First-principles data

HSE06 on r²SCAN geometries predicts that an O atom (bonded to 1 Ga and 2 Zn; 2.94 Å from the defect) at interstitial H (charge -1; as H on metal; nearest metals Zn at 1.7 Å, Ga at 1.7 Å, Ga at 2.7 Å, Zn at 2.8 Å and Zn at 3.1 Å) in amorphous gallium-zinc oxide (1:2 Ga:Zn) (remark: such values missed their lab check; a learned potential made the glass; usually not the lowest form at this charge) has a quadrupole coupling C_Q of ¹⁷O of 4.23 MHz.
DFT (r2SCAN) predicts that an O atom (bonded to 3 Ga at 1.81 to 1.98 Å) in amorphous indium-gallium oxide (1:5 In:Ga) (defect-free quenched configuration #6) (remark: such values missed their lab check; a learned potential made the glass) has a quadrupole coupling C_Q of ¹⁷O of 4.74 MHz and a field-gradient asymmetry η of 0.57.
DFT (r2SCAN) predicts that an O atom (bonded to 3 Ga and 1 Zn; 3.51 Å from the defect) at interstitial H (charge +1; as a hydroxyl; nearest metals Ga at 2.4 Å, Zn at 2.5 Å, Ga at 2.6 Å, Ga at 3.0 Å and Ga at 3.1 Å) in amorphous gallium-zinc oxide (2:1 Ga:Zn) (remark: such values missed their lab check; a learned potential made the glass) has a quadrupole coupling C_Q of ¹⁷O of 2.14 MHz and a field-gradient asymmetry η of 0.51.
LAK on r²SCAN geometries gives an O atom (bonded to 3 In; 2.80 Å from the defect) at interstitial H (charge -1; as H on metal; nearest metals In at 1.9 Å, In at 2.0 Å, Zn at 2.5 Å, Zn at 2.8 Å and In at 3.0 Å) in amorphous indium-zinc oxide (2:1 In:Zn) (remark: such values missed their lab check; a learned potential made the glass; usually not the lowest form at this charge) a quadrupole coupling C_Q of ¹⁷O of 3.83 MHz.
HSE06 on r²SCAN geometries gives an O atom (bonded to 1 In and 2 Ga; to 2 In and 2 Ga without the defect; 2.63 Å from the defect) at interstitial H (charge -1; as a hydroxyl; nearest metals In at 2.6 Å, In at 2.8 Å, In at 2.8 Å, In at 2.8 Å and Ga at 2.8 Å) in amorphous indium-gallium oxide (2:1 In:Ga) (remark: such values missed their lab check; a learned potential made the glass; metals trap two of the electrons, and in HSE06 such forms are almost never as stable as charge +1; includes a lasting rearrangement of the glass) a quadrupole coupling C_Q of ¹⁷O of 5.32 MHz.
DFT (r2SCAN) predicts that an O atom (bonded to 2 In and 2 Zn; 3.31 Å from the defect) at an O vacancy (charge 0; the missing O was bonded to 3 In and 1 Zn; nearest metals In at 1.9 Å, Zn at 2.3 Å, In at 2.4 Å, In at 2.5 Å and Zn at 2.8 Å) in amorphous In-Ga-Zn oxide (In:Ga:Zn = 2:1:3) (remark: such values missed their lab check; a learned potential made the glass; it may ionize in a larger cell) has a quadrupole coupling C_Q of ¹⁷O of -2.38 MHz and a field-gradient asymmetry η of 0.24.
LAK on r²SCAN geometries predicts that an O atom (bonded to 2 In and 1 Ga; 3.00 Å from the defect) at an O vacancy holding one H (charge +1; as H on metal; the missing O was bonded to 3 In and 1 Ga; nearest metals In at 2.1 Å, In at 2.3 Å, In at 2.3 Å, Ga at 2.4 Å and Ga at 3.7 Å) in amorphous 3:2:1 indium-gallium-zinc oxide (remark: such values missed their lab check; a learned potential made the glass) has a quadrupole coupling C_Q of ¹⁷O of 4.75 MHz.
HSE06 on r²SCAN geometries gives an O atom (bonded to 2 Ga and 1 Zn; 3.75 Å from the defect) at an O vacancy holding one H (charge -1; as H on metal; the missing O was bonded to 2 Ga and 1 Zn; nearest metals Ga at 1.4 Å, Ga at 2.0 Å, Zn at 2.0 Å, Ga at 3.3 Å and Ga at 3.5 Å) in amorphous Ga-Zn oxide (Ga:Zn = 1:1) (remark: such values missed their lab check; a learned potential made the glass; metals trap two of the electrons; includes a lasting rearrangement of the glass) a quadrupole coupling C_Q of ¹⁷O of 5.60 MHz.
DFT (r2SCAN) predicts that an O atom (bonded to 2 In and 2 Ga; 2.13 Å from the defect) at an O vacancy with one H 3.6 Å away (charge -1; as H on metal; the missing O was bonded to 1 In and 2 Ga; the metals nearest to the vacant site are In at 1.5 Å, Ga at 1.7 Å, In at 2.5 Å, Ga at 3.0 Å and Ga at 3.3 Å) in amorphous indium-gallium oxide (1:2 In:Ga) (remark: such values missed their lab check; a learned potential made the glass; metals trap two of the electrons, and in HSE06 such forms are almost never as stable as charge +1) has a quadrupole coupling C_Q of ¹⁷O of 1.29 MHz and a field-gradient asymmetry η of 0.56.
LAK on r²SCAN geometries predicts that an O atom (bonded to 1 Ga and 2 Zn; 2.96 Å from the defect) at interstitial H (charge -1; as H on metal; nearest metals Zn at 1.7 Å, Zn at 2.0 Å, Zn at 2.4 Å, Zn at 2.5 Å and Zn at 2.9 Å) in amorphous gallium-zinc oxide (1:5 Ga:Zn) (remark: such values missed their lab check; a learned potential made the glass; usually not the lowest form at this charge) has a quadrupole coupling C_Q of ¹⁷O of 4.78 MHz.
HSE06 on r²SCAN geometries gives an O atom (bonded to 1 In and 3 Zn; 3.56 Å from the defect) at an O vacancy (charge +2; the missing O was bonded to 1 In and 4 Zn; nearest metals Zn at 2.0 Å, Zn at 2.1 Å, Zn at 2.3 Å, In at 2.4 Å and Zn at 3.0 Å) in amorphous In-Zn oxide (In:Zn = 1:3) (remark: such values missed their lab check; a learned potential made the glass; includes a lasting rearrangement of the glass) a quadrupole coupling C_Q of ¹⁷O of 3.04 MHz.
DFT (r2SCAN) predicts that an O atom (bonded to 3 In and 1 Zn; 2.40 Å from the defect) at an O vacancy (charge +2; the missing O was bonded to 4 In; nearest metals In at 2.2 Å, In at 2.6 Å, In at 2.7 Å, In at 3.1 Å and In at 3.6 Å) in amorphous 3:1:1 indium-gallium-zinc oxide (remark: such values missed their lab check; a learned potential made the glass) has a quadrupole coupling C_Q of ¹⁷O of 3.36 MHz and a field-gradient asymmetry η of 0.32.
LAK on r²SCAN geometries predicts that an O atom (bonded to 3 Ga; 3.89 Å from the defect) at an O vacancy with one H 2.4 Å away (charge -1; as H on metal; the missing O was bonded to 2 Ga and 1 Zn; the metals nearest to the vacant site are Ga at 1.5 Å, Zn at 1.7 Å, Ga at 2.1 Å, Ga at 2.6 Å and Ga at 2.9 Å) in amorphous gallium-zinc oxide (5:1 Ga:Zn) (remark: such values missed their lab check; a learned potential made the glass; metals trap two of the electrons) has a quadrupole coupling C_Q of ¹⁷O of 5.20 MHz.
LAK on r²SCAN geometries gives an O atom (bonded to 3 Ga; 2.72 Å from the defect) at an O vacancy holding two H (charge +2; as one H on metal and a hydroxyl; the missing O was bonded to 2 Ga and 1 Zn; nearest metals Ga at 1.9 Å, Ga at 2.2 Å, Zn at 2.6 Å, Ga at 3.0 Å and Ga at 3.6 Å) in amorphous 1:4:1 indium-gallium-zinc oxide (remark: such values missed their lab check; a learned potential made the glass) a quadrupole coupling C_Q of ¹⁷O of 5.59 MHz.
LAK on r²SCAN geometries gives an O atom (bonded to 2 Ga and 1 Zn; 3.84 Å from the defect) at an O vacancy with one H 3.8 Å away (charge -1; as H on metal; the missing O was bonded to 3 Ga; the metals nearest to the vacant site are Ga at 1.4 Å, In at 2.1 Å, Zn at 2.4 Å, Ga at 3.3 Å and Ga at 3.4 Å) in amorphous 1:3:2 indium-gallium-zinc oxide (remark: such values missed their lab check; a learned potential made the glass; metals trap two of the electrons, and in HSE06 such forms are almost never as stable as charge +1) a quadrupole coupling C_Q of ¹⁷O of 5.59 MHz.
HSE06 on r²SCAN geometries gives an O atom (bonded to 1 In, 1 Ga and 1 Zn; 3.21 Å from the defect) at interstitial H (charge -1; as a hydroxyl; nearest metals Zn at 2.4 Å, Zn at 2.5 Å, In at 2.6 Å, Ga at 2.9 Å and Ga at 3.3 Å) in amorphous 2:3:1 indium-gallium-zinc oxide (remark: such values missed their lab check; a learned potential made the glass; metals trap two of the electrons, and in HSE06 such forms are almost never as stable as charge +1; includes a lasting rearrangement of the glass) a quadrupole coupling C_Q of ¹⁷O of 4.64 MHz.